RPBE//r2SCAN+rVV10 gives the reaction 1/2 I2(g) → I(surface) on initially bare Cu(110), after adsorbing 1.4 I per nm² (0.72 nm² cell) (remark: r2SCAN+rVV10 missed its lab check) a mean reaction energy (from zero up to this coverage) of -1.38 eV.
HSE06 ΔSCF on r2SCAN+rVV10 geometries gives a C atom (in C11H20O2; bonded to O and 2 C, and to C of the surface) of reacted 2,2,6,6-tetramethyl-3,5-heptanedione (enol) (turned into C12H23O2 (with CH3 from the slab, on Si)) on amorphous SiO2 with a surface Si-CH3 density of 4.1 nm⁻² (θ = 0.34 nm⁻²) (remark: its lab check passed, but had no case like this; one small patch, and a learned potential made the glass; other products may be lower) a core-level C 1s binding energy (from the vacuum level of the adsorbate-free surface, calibrated to one measured line) of 291.68 eV.
DD-r2SCAN predicts that a vacancy of O in alpha-Al2O3 (R-3c) (in its lowest form at each charge) (remark: the supercell may bias an open shell's anisotropy; not checked against measurements) has a lowest principal value of the elastic dipole (positive if it expands the crystal) (charge +1, Fermi level at the valence band top) of -2.6 eV, a middle principal value of the elastic dipole (positive if it expands the crystal) (charge +1, Fermi level at the valence band top) of -0.8 eV and a highest principal value of the elastic dipole (positive if it expands the crystal) (charge +1, Fermi level at the valence band top) of 6.4 eV.
HSE06 on r2SCAN geometries gives an In atom (with a share of the trapped electrons; neighbours O at 2.07, 2.17, 2.26 and 2.37 Å; nearest metal Ga at 2.65 Å; 1.45 Å from the defect) at an O vacancy (charge 0; the missing O was bonded to 1 In and 3 Ga; nearest metals In at 1.5 Å, Ga at 1.6 Å, Ga at 2.7 Å, Ga at 2.7 Å and Ga at 3.1 Å) in amorphous In-Ga-O with In:Ga = 1:1 (remark: such values missed their lab check, which had only other elements; a learned potential made the glass; includes a lasting rearrangement of the glass) a quadrupole coupling C_Q of ¹¹⁵In of -432 MHz and a field-gradient asymmetry η of 0.72.
HSE06 on r2SCAN geometries predicts that a Zn atom (bonded to 4 O; 2.39 Å from the defect) at interstitial H (charge +1; as a hydroxyl; nearest metals Zn at 2.4 Å, In at 2.6 Å, Ga at 2.6 Å, In at 2.8 Å and In at 3.1 Å) in amorphous In-Ga-Zn-O (In:Ga:Zn = 5:1:3) (remark: such values missed their lab check; a learned potential made the glass; the sign means little, as η is near 1) has a quadrupole coupling C_Q of ⁶⁷Zn of 25.7 MHz.
DFT-r2SCAN predicts that a Ga atom (neighbours O at 1.81, 1.85, 1.89 and 1.90 Å; nearest metal Zn at 3.04 Å; 3.02 Å from the defect) at interstitial H (charge +1; as a hydroxyl; nearest metals Zn at 2.3 Å, Ga at 2.5 Å, In at 2.7 Å, Zn at 2.8 Å and Ga at 3.0 Å) in amorphous In-Ga-Zn oxide (In:Ga:Zn = 1:2:1) (remark: such values missed their lab check; a learned potential made the glass; includes a lasting rearrangement of the glass) has a quadrupole coupling C_Q of ⁷¹Ga of 22.9 MHz and a field-gradient asymmetry η of 0.29.
DFT-r2SCAN predicts that an interstitial Ru atom in zirconium diboride (P6/mmm, #191) (remark: not checked against measurements; may not be converged with the cell's size; it pushes an atom of B off its site) has a solution energy (against bulk Ru) of 8.70 eV.
HSE06 on r2SCAN geometries predicts that an O atom (bonded to 2 In and 1 Ga; 3.13 Å from the defect) at an O vacancy (charge 0; the missing O was bonded to 1 In and 2 Ga; nearest metals In at 1.5 Å, Ga at 1.7 Å, Ga at 2.8 Å, Zn at 3.2 Å and Zn at 3.3 Å) in amorphous In-Ga-Zn oxide (In:Ga:Zn = 2:1:1) (remark: such values missed their lab check; a learned potential made the glass) has a quadrupole coupling C_Q of ¹⁷O of 6.13 MHz.
DFT-r2SCAN predicts that aluminum nitride (P6_3mc, #186) (wurtzite phase, under uniaxial compressive stress in the [2-1-10] direction) has a lowest phonon frequency (over a small supercell's wavevectors without the translations, negative if imaginary, at 12% compressive strain) of 4.25 THz and a lowest phonon frequency (over a small supercell's wavevectors without the translations, negative if imaginary, at 14% compressive strain) of 3.93 THz.
DFT-r2SCAN predicts that the Σ55 (756)[11-2] symmetric tilt grain boundary in bcc W has a shortest W-W distance of 2.42 Å.
ωB97M-V//ωB97X-D3(BJ) gives vapor-phase GaCl2(NH3) splitting into neutral GaCl2 and NH3 fragments (remark: not checked against measurements) a bond dissociation energy at 0 K of 0.92 eV.
r2SCAN+rVV10 predicts that a vacuum-separated ZrO2 (101) slab containing 4 cation planes and constructed from the non-centrosymmetric orthorhombic structure (space group Pca2_1) (polar axis ∥ c, adsorbate-free) (remark: not checked against measurements; includes the effect of the field from its faces' net charge) has an excess stress per face along the cell's 5.06 Å edge (positive if tensile) of -2.99 N/m, an excess stress per face perpendicular to the cell's 5.06 Å edge (positive if tensile) of 2.36 N/m and a magnitude of the shear excess stress per face along the cell's 5.06 Å edge of 0.02 N/m.
HSE06 ΔSCF on r2SCAN geometries gives an O atom (neighbours Ga at 2.03 Å (which has 5 O), Zn at 2.06 Å (4 O), In at 2.09 Å (5 O), In at 2.32 Å (6 O); 2.78 Å from the defect) at an O vacancy holding one H (charge +1; as H on metal; the missing O was bonded to 1 In, 1 Ga and 2 Zn; nearest metals Ga at 1.9 Å, In at 2.3 Å, Zn at 2.6 Å, Zn at 3.1 Å and In at 3.6 Å) in amorphous InGaZnO4 (remark: not checked against measurements; a learned potential made the glass; includes a lasting rearrangement of the glass; without the cell's charged background, about 0.2 eV higher per unit of positive charge) a core-level O 1s binding-energy shift (relative to its element's mean in the defect-free film) of 0.09 eV.
DFT-HSE06 gives a regular O atom near the interface of amorphous Al2O3 on β-Ga2O3(-201) (2.6 Å into the amorphous Al2O3 from interface 2, total charge +1, reaction: O-H → H on another O, sought towards the channel's middle) (remark: one path at one site in one model; not checked against measurements) a forward barrier of 0.20 eV.
r2SCAN + spin-orbit coupling gives Li (Im-3m) (remark: not checked against measurements) a product ρλ of resistivity and mean free path (constant mean free path) of 9.66 ×10⁻¹⁶ Ω m².
PBE0-D3(BJ)//ωB97X-D3(BJ) gives gaseous ScH (name: scandium monohydride) (remark: a ground state's spin is unsure) an electronic energy of the triplet relative to the singlet of -0.02 eV.